Computed values

r2SCAN gives a pair of substitutional In and Zn atoms on the Ag sublattice of silver (Ag) (Fm-3m) (5.03 Å pair in a 108-site cell, parent sites 5.03 Å apart, 2 host atoms common to both first shells) a shortest Zn-Ag distance of 2.86 Å and a displacement of Zn off the lattice site of 0.01 Å.